DFT results

DFT (PBE) predicts that ordered Sb0.5P1.5Al in P3m1, #156 has a volume of 24 Å³ per atom. optB88-vdW predicts that HfSnP2I2 in Pm, #6 (biaxial ε∥ = -1%, (100) plane) has a volume of 30 Å³ per atom.